When an O atom (neighbours Ga at 1.82 Å (which has 4 O), In at 2.11 Å (5 O), In at 2.18 Å (5 O); 3.09 Å from the defect) at an O vacancy (charge 0; the missing O was bonded to 2 In and 1 Ga; nearest metals Zn at 1.5 Å, Ga at 1.8 Å, In at 2.2 Å, In at 2.4 Å and In at 3.7 Å) in non-crystalline In–Ga–Zn oxide with [In]:[Ga]:[Zn] = 1:2:1 is calculated with r²SCAN with a full core hole (remark: such values missed their lab check; a learned potential made the glass), the change in oxygen K-edge X-ray absorption onset energy from that of the same atom without the defect is 0.04 eV and the O K-edge absorption centroid shift relative to the same atom without the defect is 0.03 eV.